Simulation summary

We ran HSE06+BSE on Al6Se5S (P3m1) (-1.5% biaxial strain in the (0001) plane) and found that its exciton binding energy (lowest direct state) is 0.393 eV, its optical gap (lowest bright exciton) is 2.811 eV and its refractive index n at 589 nm with electron-hole interaction is 2.859.
We ran HSE06+BSE on SrHOCl (P3m1) and found that its exciton binding energy (lowest direct state) is 0.805 eV, its optical gap (lowest bright exciton) is 5.519 eV and its refractive index n at 589 nm with electron-hole interaction is 1.795.
We ran HSE06+BSE on CsMnBiCl6 (P312) and found that its exciton binding energy (lowest direct state) is 1.334 eV, its optical gap (lowest bright exciton) is 3.299 eV and its refractive index n at 589 nm with electron-hole interaction is 1.873.
We ran HSE06+BSE on CaTlO6I (P312) and found that its exciton binding energy (lowest direct state) is 0.715 eV and its refractive index n at 589 nm with electron-hole interaction is 2.036.